{"formula": "Ga8Ag3Y3", "sg": "C2/m", "case": "Ca at the Y position (Ca_Y) (17-fold site), sublattice concentration 1/6", "xc": "r²SCAN+SOC", "DOS within ~0.4 eV of E_F [states/eV per atom]": 0.222}
{"formula": "Pt8Y2P", "sg": "Cm", "case": "neutral Pt vacancy (V_Pt) (site 4 of 5), simulation box of 33 atoms", "xc": "DFT (PBEsol)", "DOS within ~0.4 eV of E_F [states/eV per atom]": 0.475}
{"formula": "Al3Ag4MgCa2", "sg": "P-4m2", "xc": "DFT (r2SCAN)", "DOS within ~0.4 eV of E_F [states/eV per atom]": 0.455}
{"formula": "Ga2In5As2Sb5", "sg": "R3m", "case": "neutral Sb-on-In antisite (Sb_In) (site 3 of 5), simulation box of 42 atoms", "xc": "DFT (r2SCAN)", "DOS within ~0.4 eV of E_F [states/eV per atom]": 0.095}
{"formula": "Ag7HgAl4", "sg": "C2/m", "case": "far pair", "xc": "DFT (PBEsol)", "DOS within ~0.4 eV of E_F [states/eV per atom]": 0.253}
{"formula": "Sr2Pt3Sn", "sg": "R-3m", "xc": "DFT (LDA)", "DOS within ~0.4 eV of E_F [states/eV per atom]": 0.456}
{"formula": "BiSc4Te3", "sg": "I4/mmm", "xc": "DFT (LDA)", "DOS within ~0.4 eV of E_F [states/eV per atom]": 0.759}
{"formula": "Zn7Ag2Ca3", "sg": "C2/m", "xc": "hybrid DFT (HSE06)", "DOS within ~0.4 eV of E_F [states/eV per atom]": 0.378}
{"formula": "delta-MoN", "sg": "P63mc", "case": "Ge substituting for Mo (site 1 of 2), 1 in 16", "xc": "hybrid DFT (HSE06)", "DOS within ~0.4 eV of E_F [states/eV per atom]": 0.325}
{"formula": "SnV2Ti", "sg": "P42/mmc", "xc": "HISS", "DOS within ~0.4 eV of E_F [states/eV per atom]": 0.828}
{"formula": "PuOF", "sg": "P4/nmm", "case": "P at the O position (P_O), sublattice concentration 1/8", "xc": "LDA+U", "remark": "doubtful", "DOS within ~0.4 eV of E_F [states/eV per atom]": 0.207, "spin polarization near the Fermi level [%]": 97.91}
{"formula": "Ir5Mn3", "sg": "Cmmm", "case": "Co at the Mn position (Co_Mn) (next to 10 Ir and 2 Mn), sublattice concentration 1/12", "xc": "DFT (r2SCAN)", "DOS within ~0.4 eV of E_F [states/eV per atom]": 0.930, "spin polarization near the Fermi level [%]": 40.15, "net magnetic moment of the simulation cell (spin only) [μB]": 36.53, "largest atomic spin magnetic moment [μB]": 3.649}
{"formula": "Al2Ni2TaGe", "sg": "I4/mmm", "xc": "BEEF-vdW", "DOS within ~0.4 eV of E_F [states/eV per atom]": 0.344}
{"formula": "AlGaCo2Fe2Mn2", "sg": "P-4m2", "xc": "optPBE-vdW", "DOS within ~0.4 eV of E_F [states/eV per atom]": 0.854, "spin polarization near the Fermi level [%]": 76.35, "largest atomic spin magnetic moment [μB]": 2.389}
{"formula": "Mg14InBi", "sg": "P4/mmm", "case": "neutral Mg interstitial, 32-atom cell", "xc": "hybrid DFT (HSE06)", "DOS within ~0.4 eV of E_F [states/eV per atom]": 0.359}
{"formula": "WPd4", "sg": "R-3m", "xc": "DFT (PBEsol)", "DOS within ~0.4 eV of E_F [states/eV per atom]": 1.112}
{"formula": "InAu2AgSb2", "sg": "P-4m2", "case": "Li at the Ag position (Li_Ag), sublattice concentration 1/4", "xc": "GAM", "DOS within ~0.4 eV of E_F [states/eV per atom]": 0.353}
{"formula": "RhNb3", "sg": "Fm-3m", "case": "neutral Rh vacancy (V_Rh), simulation box of 32 atoms", "xc": "hybrid DFT (HSE06)", "DOS within ~0.4 eV of E_F [states/eV per atom]": 0.443}
{"formula": "Bi6CaSr", "sg": "P4/mmm", "case": "Cd at the Bi position (Cd_Bi) (next to 8 Bi and 4 Sr), sublattice concentration 1/24", "xc": "DFT (PBEsol)", "remark": "doubtful", "DOS within ~0.4 eV of E_F [states/eV per atom]": 0.505}
{"formula": "TiB", "sg": "Pnma", "xc": "optB86b-vdW", "DOS within ~0.4 eV of E_F [states/eV per atom]": 0.556}
{"formula": "In3AuPd4", "sg": "P4/mmm", "case": "neutral Au-on-Pd antisite (Au_Pd), simulation box of 32 atoms", "xc": "DFT (r2SCAN)", "DOS within ~0.4 eV of E_F [states/eV per atom]": 0.339}
{"formula": "Sr9In3O2", "sg": "P-3", "case": "Ga substituting for In (site 1 of 2), 1 in 9", "xc": "HSEsol", "DOS within ~0.4 eV of E_F [states/eV per atom]": 0.706}
{"formula": "D019 Co3W", "sg": "P63/mmc", "case": "Mo at the Co position (Mo_Co), sublattice concentration 1/18", "xc": "r²SCAN+rVV10", "DOS within ~0.4 eV of E_F [states/eV per atom]": 0.667, "spin polarization near the Fermi level [%]": -11.57, "net magnetic moment of the simulation cell (spin only) [μB]": 10.19, "largest atomic spin magnetic moment [μB]": 1.025}
{"formula": "Hf2TiVTa4Ge4", "sg": "Amm2", "xc": "DFT (r2SCAN)", "DOS within ~0.4 eV of E_F [states/eV per atom]": 0.463}